We ran DFT-PBEsol on the (001) facet of LaTiGe₂ [Cmcm] (4.1 Å thick) and found that its near-Fermi-level density of states (DOS, window half-width ≈ 0.2 eV) is 1.406 states/eV per atom.
We ran WC on the (001) surface of PtPd2 [I4/mmm] (5.9 Å film) and found that its near-Fermi-level density of states (DOS, window half-width ≈ 0.2 eV) is 2.267 states/eV per atom.
We ran DFT-PBE on the (100) surface of Mg4PdZn [C2/m] (5.0 Å film) and found that its near-Fermi-level density of states (DOS, window half-width ≈ 0.2 eV) is 0.500 states/eV per atom.
When the (100) facet of tetragonal zirconium trialuminide (6.0 Å thick) is calculated with DFT (r2SCAN), the near-Fermi-level density of states (DOS, window half-width ≈ 0.2 eV) is 0.628 states/eV per atom.
When a (100) thin film of vanadium dioxide (~11 Å thick) is calculated with DFT-PBEsol, the near-Fermi-level density of states (DOS, window half-width ≈ 0.2 eV) is 0.472 states/eV per atom, the electron spin polarization in an energy window around E_F is 79.54 % and the largest local magnetic moment (spin contribution) is 0.975 μ_B.
We ran MS2 on the (111) facet of purple gold (AuAl₂) (10.4 Å thick) and found that its near-Fermi-level density of states (DOS, window half-width ≈ 0.2 eV) is 0.499 states/eV per atom.
When the (110) facet of rock salt niobium(IV) carbide (11.0 Å thick) is calculated with DFT (r2SCAN), the near-Fermi-level density of states (DOS, window half-width ≈ 0.2 eV) is 0.369 states/eV per atom.
We ran DFT-PBEsol on the (100) facet of ordered Ta₀.₂₅Nb₀.₇₅O₂ [Cmmm] (10.4 Å thick) and found that its near-Fermi-level density of states (DOS, window half-width ≈ 0.2 eV) is 0.367 states/eV per atom.
When the (110) facet of hafnium [Fm3̄m] (18.7 Å thick) is calculated with optB86b-vdW, the near-Fermi-level density of states (DOS, window half-width ≈ 0.2 eV) is 1.395 states/eV per atom.
When the (11-20) surface of Cu2TeSe [P-6m2] (10.1 Å film) is calculated with DFT (LDA), the near-Fermi-level density of states (DOS, window half-width ≈ 0.2 eV) is 0.611 states/eV per atom.
We ran RPBE on the (100) facet of ZrTiN [Pmn2₁] (7.9 Å thick) and found that its near-Fermi-level density of states (DOS, window half-width ≈ 0.2 eV) is 0.845 states/eV per atom.
We ran rev-vdW-DF2 on Zr₄TaC₅ [I4/mmm] and found that its near-Fermi-level density of states (DOS, window half-width ≈ 0.2 eV) is 0.201 states/eV per atom.
We ran DFT-PBEsol on the (110) surface of TiSi [Fm-3m] (3.6 Å film) (remark: doubtful) and found that its near-Fermi-level density of states (DOS, window half-width ≈ 0.2 eV) is 1.018 states/eV per atom.
We ran DFT (r2SCAN) on the (100) facet of LaIrGe₃ [I4mm] (8.8 Å thick) (remark: doubtful) and found that its near-Fermi-level density of states (DOS, window half-width ≈ 0.2 eV) is 0.420 states/eV per atom.
We ran MS2 on PtPdGeSi [Pmc2₁] and found that its near-Fermi-level density of states (DOS, window half-width ≈ 0.2 eV) is 0.236 states/eV per atom.
We ran DFT-PBEsol on Hf₂Ta₃ [C2/m] and found that its near-Fermi-level density of states (DOS, window half-width ≈ 0.2 eV) is 1.304 states/eV per atom.
When an isolated sheet of Fe₂AsCl [P4mm] (1 monolayer) is calculated with DFT-PBEsol, the near-Fermi-level density of states (DOS, window half-width ≈ 0.2 eV) is 0.391 states/eV per atom, the electron spin polarization in an energy window around E_F is 38.89 % and the largest local magnetic moment (spin contribution) is 2.267 μ_B.
When iron palladium [R3̄m] is calculated with DFT-PBEsol, the near-Fermi-level density of states (DOS, window half-width ≈ 0.2 eV) is 0.851 states/eV per atom, the average electron speed at the Fermi level is 3.923 10⁵ m/s, the electron spin polarization in an energy window around E_F is -66.84 % and the largest local magnetic moment (spin contribution) is 2.924 μ_B. In the lab, FePd (CuAuI type, P4/mmm) shows an ordered moment of 2.85 μB (for Fe).
When MgScGe₂ [Amm2] is calculated with DFT-PBEsol, the near-Fermi-level density of states (DOS, window half-width ≈ 0.2 eV) is 0.453 states/eV per atom and the average electron speed at the Fermi level is 4.372 10⁵ m/s.
We ran DFT-PBE on the (101̄1) facet of germanium triphosphide [R3̄m] (10.3 Å thick) (remark: doubtful: the k-mesh, or the interpolation on it, may be too coarse) and found that its near-Fermi-level density of states (DOS, window half-width ≈ 0.2 eV) is 0.262 states/eV per atom.
We ran RPBE on the (110) facet of TiMoSi₄ [F222] (6.1 Å thick) and found that its near-Fermi-level density of states (DOS, window half-width ≈ 0.2 eV) is 0.609 states/eV per atom.
When a (001) thin film of manganese monoboride (t ≈ 8 Å, outermost Mn atoms replaced with Co) is calculated with DFT (LDA), the near-Fermi-level density of states (DOS, window half-width ≈ 0.2 eV) is 0.803 states/eV per atom, the electron spin polarization in an energy window around E_F is 12.37 % and the largest local magnetic moment (spin contribution) is 1.563 μ_B.
We ran DFT (LDA) on 1T-titanium ditelluride and found that its near-Fermi-level density of states (DOS, window half-width ≈ 0.2 eV) is 0.514 states/eV per atom and its average electron speed at the Fermi level is 3.999 10⁵ m/s.
When TiMoC [P3m1] is calculated with r²SCAN+rVV10, the near-Fermi-level density of states (DOS, window half-width ≈ 0.2 eV) is 0.469 states/eV per atom and the average electron speed at the Fermi level is 2.088 10⁵ m/s.
We ran DFT-PBEsol on CaF2-type platinum dialuminide and found that its near-Fermi-level density of states (DOS, window half-width ≈ 0.2 eV) is 0.390 states/eV per atom and its average electron speed at the Fermi level is 9.971 10⁵ m/s.
When the (001) facet of Ta₂NbC₃ [Immm] (19.0 Å thick) is calculated with DFT-PBE, the near-Fermi-level density of states (DOS, window half-width ≈ 0.2 eV) is 0.384 states/eV per atom.
When a (112̄0) thin film of CaMg (parent-cubic {110} orientation, thickness of about 7 Å, with replacement of the outermost calcium by lanthanum) is calculated with WC, the near-Fermi-level density of states (DOS, window half-width ≈ 0.2 eV) is 1.468 states/eV per atom.
When the (112̄0) facet of TaNbCN [R3m] (4.7 Å thick) is calculated with DFT-PBEsol, the near-Fermi-level density of states (DOS, window half-width ≈ 0.2 eV) is 0.610 states/eV per atom.
When Nb₂CN [Pmmn] is calculated with DFT-PBEsol, the near-Fermi-level density of states (DOS, window half-width ≈ 0.2 eV) is 0.415 states/eV per atom.
We ran PW91 on ZrTiC [R3m] and found that its near-Fermi-level density of states (DOS, window half-width ≈ 0.2 eV) is 0.532 states/eV per atom and its average electron speed at the Fermi level is 3.288 10⁵ m/s.
When Ge₂SiC [Pmn2₁] is calculated with DFT (LDA), the near-Fermi-level density of states (DOS, window half-width ≈ 0.2 eV) is 0.241 states/eV per atom.
When CoNiSi₂ [Pmc2₁] is calculated with DFT (LDA), the near-Fermi-level density of states (DOS, window half-width ≈ 0.2 eV) is 0.335 states/eV per atom.